{"compound": "hexagonal close-packed elemental potassium", "method": "DFT-LDA", "density of states N(E) averaged over approximately EF ± 0.2 eV [states/eV per atom]": 0.766, "⟨vF⟩ [10⁵ m/s]": 7.733}
{"compound": "ordered SrZr0.5Ti0.5O3", "space_group": "Pmm2, No. 25", "method": "r2SCAN meta-GGA", "calculated minimum direct energy gap [eV]": 3.304}
{"compound": "KLiTe", "space_group": "P4/nmm, No. 129", "system": "(001) in-plane biaxial strain of -1.5%", "method": "DFT (PBEsol)", "lowest zone-center optical phonon frequency (negative if imaginary) [1/cm]": 67.71, "average high-frequency dielectric constant": 4.617, "long-wavelength index of refraction (isotropic average)": 2.149, "optical anisotropy Δn (ne − no)": -0.074}
{"compound": "Hf3ReS8", "space_group": "P-6m2", "system": "at 1.5 GPa", "method": "r2SCAN meta-GGA", "remark": "doubtful", "density of states N(E) averaged over approximately EF ± 0.4 eV [states/eV per atom]": 0.246}
{"compound": "CoPd3", "space_group": "Pm-3m, No. 221", "method": "DFT (PBE)", "density of states N(E) averaged over approximately EF ± 0.2 eV [states/eV per atom]": 1.516, "⟨vF⟩ [10⁵ m/s]": 2.545, "spin polarization near the Fermi level [%]": -64.77, "highest spin moment of any atom [μB]": 1.999, "experiment": "CoPd3 (phase not stated): ordered moment 2 μB (for Co, neutron diffraction)"}
{"compound": "germanium(II) selenide", "space_group": "P63/mmc, No. 194", "method": "r2SCAN meta-GGA", "remark": "doubtful: it includes the strain energy of another functional's geometry", "ΔE relative to Pnma [meV/atom]": 127.4}
{"compound": "La2LuAlO6", "space_group": "C2/m, No. 12", "system": "under uniaxial strain of +1.6% in the [001] direction, other dimensions fixed", "method": "HSE06@PBE", "calculated band-gap energy [eV]": 5.84}
{"compound": "LaBiLu2O6", "space_group": "P-3m1, No. 164", "method": "r2SCAN meta-GGA", "directionally averaged hole effective mass (harmonic mean) [mₑ]": 1.619}
{"compound": "Al3B5N8", "space_group": "Cm, No. 8", "system": "ε_[100] = +1%, uniaxial", "method": "PBEsol+D3(BJ)", "me* [mₑ]": 0.40}
{"compound": "SnSi2O6", "space_group": "C222, No. 21", "method": "PW91", "calculated band-gap energy [eV]": 3.04}
{"compound": "Sr2TiRuO6", "space_group": "I4/m", "system": "+0.8% biaxial strain in the (001) plane", "method": "DFT (PBE)", "unit-cell edge length a [Å]": 5.617, "cell parameter along the c axis [Å]": 7.875, "crystal density [g/cc]": 5.616, "mean nearest-neighbour (NN) spacing [Å]": 2.117, "minimum first-shell coordination distance d_min of Ti [Å]": 1.955, "longest Ti–neighbour distance in the first coordination sphere [Å]": 1.982}
{"compound": "K3W4O12", "space_group": "Im-3m, No. 229", "system": "pressurized to 4 GPa", "method": "DFT-LDA", "density of states N(E) averaged over approximately EF ± 0.4 eV [states/eV per atom]": 0.167}
{"compound": "TiMoRe2", "space_group": "Fm-3m, No. 225", "method": "DFT (PBE)", "remark": "without LO-TO splitting", "top zone-centre optical mode [1/cm]": 275}
{"compound": "SrPbAsI", "space_group": "Pmm2, No. 25", "method": "DFT (PBEsol)", "atomic volume [Å³/atom]": 44.7}
{"compound": "ordered ZnSn0.5Ge0.5O3", "space_group": "R3, No. 146", "method": "DFT (PBE)", "me* [mₑ]": 0.20}
{"compound": "ordered W0.5Mo0.5S2", "space_group": "P-6m2, No. 187", "system": "under uniaxial strain of +2% in the [1-100] direction, other dimensions fixed", "method": "PBE+D3(BJ)", "strain energy per atom [meV/atom]": 4.708, "uniaxial stress (tension positive) [GPa]": 4.515}